| crystal | symmetry | theory | result |
|---|---|---|---|
| indium oxide iodide | Pmmn | r2SCAN | m*_DOS,e 0.23 mₑ; electron effective mass in the lightest direction 0.20 mₑ; electron effective mass in the heaviest direction 0.29 mₑ; energy separation to the next conduction band at the CBM 2.23 eV; valence-band DOS effective mass 3.58 mₑ; mh* along the lightest direction 0.39 mₑ |
| strontium gallate | P21 | r2SCAN | m*_DOS,e 0.38 mₑ; electron effective mass in the lightest direction 0.37 mₑ; electron effective mass in the heaviest direction 0.40 mₑ; energy separation to the next conduction band at the CBM 2.32 eV; valence-band DOS effective mass 5.43 mₑ; mh* along the lightest direction 4.18 mₑ |
| CaMg2N2 | P-3m1 | r2SCAN | m*_DOS,e 0.26 mₑ; electron effective mass in the lightest direction 0.22 mₑ; electron effective mass in the heaviest direction 0.29 mₑ; energy separation to the next conduction band at the CBM 2.26 eV; valence-band DOS effective mass 1.71 mₑ; mh* along the lightest direction 0.68 mₑ |
| Ca2SnAsBr5 | P3m1 | r2SCAN+rVV10 | m*_DOS,e 0.37 mₑ; electron effective mass in the lightest direction 0.11 mₑ; energy separation to the next conduction band at the CBM 2.50 eV; valence-band DOS effective mass 1.67 mₑ; mh* along the lightest direction 0.51 mₑ; VB1–VB2 splitting at the VBM 0.00 eV |
| Rb3Sb2Br9 | P-3m1 | r2SCAN+rVV10 | m*_DOS,e 0.86 mₑ; electron effective mass in the lightest direction 0.40 mₑ; electron effective mass in the heaviest direction 0.41 mₑ; energy separation to the next conduction band at the CBM 0.71 eV; valence-band DOS effective mass 2.00 mₑ; mh* along the lightest direction 0.39 mₑ |
| Tl3NbS4 | I-43m | r2SCAN+rVV10 | m*_DOS,e 5.89 mₑ; electron effective mass in the lightest direction 1.71 mₑ; electron effective mass in the heaviest direction 1.71 mₑ; energy separation to the next conduction band at the CBM 0.08 eV; valence-band DOS effective mass 3.50 mₑ; mh* along the lightest direction 0.95 mₑ |
| SrAl2As2 | R-3m | r2SCAN+rVV10 | m*_DOS,e 1.27 mₑ; electron effective mass in the lightest direction 0.24 mₑ; electron effective mass in the heaviest direction 1.80 mₑ; energy separation to the next conduction band at the CBM 0.63 eV; valence-band DOS effective mass 0.27 mₑ; mh* along the lightest direction 0.09 mₑ |
| cubic caesium tin iodide | Pm-3m | r2SCAN | m*_DOS,e 0.712 mₑ; electron effective mass in the lightest direction 0.211 mₑ; electron effective mass in the heaviest direction 0.211 mₑ; energy separation to the next conduction band at the CBM 0.00 eV; valence-band DOS effective mass 0.047 mₑ; mh* along the lightest direction 0.054 mₑ |